Computed values

Within harmonic transition-state theory on rev-vdW-DF2, the reaction Nb(CH3NCH2)(N(CH3)2)* → Nb(N(CH3)2)* + CH3NCH2* on Si-terminated NbSi2(10-12) (remark: this method missed its lab check on barriers; the saddle has no imaginary mode on a rigid slab) is found to have a log10 k_f(200 °C) in s⁻¹ of 1.4, a log10 k_f(300 °C) in s⁻¹ of 3.6, a log10 k_f(400 °C) in s⁻¹ of 5.1 and a common logarithm of the rate constant of the back reaction in s⁻¹ per site, at 300 °C and unit coverages of 4.1.
Within ωB97M-V//ωB97X-D3(BJ), the gas-phase dissociation MePO3H2⁺ → CH2P(O)(OH)2 + H⁺ (parent molecule: methylphosphonic acid) (remark: not checked against measurements) is found to have a dissociation energy (T = 0 K) of 7.75 eV.
Within B2GP-PLYP-D3(BJ)//ωB97X-D3(BJ), the gas-phase dissociative electron attachment e⁻ + GaMe(SMe) → Ga(SMe) + CH3⁻ (remark: not checked against measurements) is found to have a 0 K thermochemical threshold energy of 1.21 eV.
Vacancy-mediated migration of copper in dititanium nitride (Ti2N) (space group P42/mnm, No. 136) (substituting for Ti, as a complex with a vacant Ti site) was studied in r2SCAN (remark: not checked against measurements; activation energies built on it missed their lab check), where its migration barrier in all three dimensions equals 2.35 eV and its E_saddle,max (solute hops) − E_min (solute–vacancy pair) equals 0.59 eV.
the electron-attachment-induced fragmentation of vapor-phase SiHFCl into SiHCl⁻ and neutral F was studied in PBE0-D3(BJ)//ωB97X-D3(BJ) (remark: not checked against measurements), where its 0 K thermochemical threshold energy equals 3.85 eV.
dissociative electron attachment to gas-phase Ga(allyl) yielding allyl⁻ and Ga was studied in B2GP-PLYP-D3(BJ)//ωB97X-D3(BJ) (remark: not checked against measurements), where its 0 K thermochemical threshold energy equals 1.86 eV.
Al(NMe2)3 adsorbed on α-quartz SiO2(0001) with 9.7 geminal silanols per nm² (intact molecule, surface coverage 0.70 nm^-2) was studied in r²SCAN+rVV10 (remark: at best metastable, as a reacted form is lower in r2SCAN+rVV10), where its net atoms-in-molecules (Bader) charge on the adsorbate equals 0.01 e and its change in vacuum level on adsorption equals -0.06 eV.
Pca2₁ Hf0.5Zr0.5O2 with Y on 3.12% and Ta on 3.12% of the cation sites (relaxed lattice parameters and positions (zero stress), one Hf15Zr15YTaO64 SQS, no configurational averaging) was studied in HSE06 on r²SCAN+rVV10 geometries (remark: not checked against measurements), where its computed bandgap energy (counting any defect levels) equals 5.34 eV.